First-principles data

Calculations on Mo6PtAg in Pm-3 with DFT (PBEsol) yield a bulk modulus of 267 GPa.
Calculations on TaTi2Al4 in I4/mmm with DFT (PBEsol) yield a bulk modulus of 130 GPa.
Calculations on MnFeAl2 in Fm-3m with PET-OMat-S (machine-learned potential) yield a bulk modulus of 152 GPa.
Calculations on RbK4AuSb2 in R-3m with SevenNet-0+D3(BJ) (machine-learned potential) yield a bulk modulus of 15 GPa.
Calculations on CaPdF6 in Fm-3m with HSE12s yield a bulk modulus of 62 GPa.
With PET-OMat-S (machine-learned potential), we obtain for In6AlP7 in R3m a bulk modulus of 61 GPa.
With DFT (PBEsol), we obtain for Be4CdS5 in I-4m2 a bulk modulus of 88 GPa.
With PET-MAD-S 1.6 (machine-learned potential), we obtain for HfZrTa2Si2 in Fmm2 a bulk modulus of 150 GPa.
Calculations on Y2Pt3AuAl2 in P3m1 with DFT (PBEsol) yield a bulk modulus of 136 GPa.
Calculations on Na2CdSiS3Te in Cm with DFT (PBEsol) yield a bulk modulus of 33 GPa.
Calculations on SrScAgS3 in Cmcm with MACE-MPA-0+D3(BJ) (machine-learned potential) yield a bulk modulus of 64 GPa.
With DFT (PBEsol), we obtain for LaAuAl in C2/m a bulk modulus of 56 GPa.
Calculations on Ag4LaY in F-43m with PET-OMAD-S (machine-learned potential) yield a bulk modulus of 72 GPa.
With DFT (PBEsol), we obtain for LiSr2AuO4 in P4/mmm a bulk modulus of 97 GPa.
With DFT (PBEsol), we obtain for WTiRh6 in P-6m2 a bulk modulus of 291 GPa.
Calculations on In2CrN3 in C2/m with PET-OMat-S (machine-learned potential) yield a bulk modulus of 177 GPa.